rev-vdW-DF2 with HSE06 band edges run on InAl3As4 (P-43m, #215), copper interstitial, chemically ordered alloy, elemental reservoirs (Δμi = 0 for all species) (remark: a lower state may be missing; not checked against measurements) finished: formation energy with Fermi level in mid gap = 1.37 eV, most stable charge with Fermi level in mid gap = 1 e